First-principles data

At the r2SCAN level, LaCo2Ga5 (Immm) shows a N(EF) of 0.49 per eV per atom.
According to r2SCAN, CePd2Al8 (C2/m) has a N(EF) of 0.21 per eV per atom.
At the r2SCAN level, Ti5Rh4Pt (P4/mmm) shows a N(EF) of 0.79 per eV per atom.
According to r2SCAN, La2Pt6As (C2/m) has a N(EF) of 0.37 per eV per atom.
At the r2SCAN level, Ta4NiAs (I422) shows a N(EF) of 0.51 per eV per atom.
According to r2SCAN, ZrNi5Si (P4/mmm) has a N(EF) of 0.28 per eV per atom.
According to r2SCAN, Y2PdZn (P4/mmm) has a N(EF) of 0.55 per eV per atom.
According to r2SCAN, AgAuGa4 (P4/mmm) has a N(EF) of 0.29 per eV per atom.
At the r2SCAN level, Zr3Au2Zn (P4/mmm) shows a N(EF) of 0.63 per eV per atom.
According to r2SCAN, CuGeAs2 (I-42d) has a N(EF) of 0.52 per eV per atom.
At the r2SCAN level, Ca3MgPd8 (R3m) shows a N(EF) of 0.60 per eV per atom.
At the r2SCAN level, HfZr2Au (P4/mmm) shows a N(EF) of 0.68 per eV per atom.